DFT-PBEsol predicts that ScZr5 (Cm) has an elastic Debye temperature of 314.0 K.
MACE-MPA-0 (machine-learned potential) predicts that InGa3AsSb3 (Amm2) has an elastic Debye temperature of 226.8 K.
DFT (LDA) gives tetragonal AgCdPS4 (#82) an elastic Debye temperature of 216.0 K.
DFT-r2SCAN predicts that tetragonal CsMg4PAs2 (#123) has an elastic Debye temperature of 287.5 K.
DFT-HSE06 gives hexagonal TlIrS2 (#194) (in the unit cell of CsIrS2) an elastic Debye temperature of 194.4 K.
WC gives tetragonal WCo2Zn (#123) an elastic Debye temperature of 436.2 K.
DFT-r2SCAN gives tetragonal TaCuGa2 (#123) an elastic Debye temperature of 375.3 K.
DFT-r2SCAN predicts that trigonal FrCu3S2 (#164) has an elastic Debye temperature of 145.9 K.
DFT-r2SCAN predicts that rutile SnO2 (P42/mnm) has an elastic Debye temperature of 548.5 K. When it is measured, the Debye temperature is 570 K.
SevenNet-l3i5 (machine-learned potential) predicts that Cu3SbS4 (Amm2) (Ima2 order) has an elastic Debye temperature of 212.0 K.
DFT-r2SCAN gives CuMnO2 (P-1) an elastic Debye temperature of 421.4 K.
DFT-PBEsol gives orthorhombic ordered Ta0.6Nb0.4C (#71) an elastic Debye temperature of 644.5 K.
DFT-PBEsol predicts that monoclinic CaIn2I4 (#12) has an elastic Debye temperature of 110.8 K.
DFT-PBEsol predicts that orthorhombic TiNi5 (#65) has an elastic Debye temperature of 497.0 K.
DFT-PBEsol gives trigonal BeCdHgS3 (#156) an elastic Debye temperature of 230.7 K.
DFT-PBEsol predicts that monoclinic Ca2Ag2PbSn3 (#8) (at 0.5 GPa) has an elastic Debye temperature of 183.2 K.